First-principles data

- tetragonal Zr4Cu3 [I4/mmm, no. 139], (101) surface plane, 12.7 Å film: r²SCAN work function φ 3.24 eV